DFT (r2SCAN) gives oxygen vacancy with 2 incorporated hydrogen atoms near the interface of amorphous HfO$_{2}$ on amorphous SiO$_{2}$ (2.0 Å deep in a-HfO$_{2}$, measured from interface 1) (remark: one site in one model; shallow levels aren't counted; the passivant doesn't stay bonded at the defect; the defect moves or rebonds away from this site) a stable defect charge at E$_{F}$ − E$_{V}$ = 0, with E$_{V}$ that of a-HfO$_{2}$ of 4 e and a stable charge state with the Fermi level at the conduction band minimum of a-HfO$_{2}$ of 0.00 e.